{"formula": "α-cristobalite SiO2(101) with 4.9 single silanols per nm²", "case": "gain peak (mostly the Mo-H stretch of MoH bonded to two N and O) in the infrared difference spectrum (after less before, reacting groups only, field normal to the surface, 20 cm-1 line width) of the step O-Mo(NMe2)3* → O-MoH(NMe2)2* + MeN=CH2 (earlier: Mo(NMe2)4 binds at O-H and loses NMe2 as HNMe2), 1.6 nm² cell", "xc": "r²SCAN+rVV10", "remark": "such values missed their lab check in r2SCAN+rVV10; the product may have lower forms", "ω_harm [cm^-1]": 1810}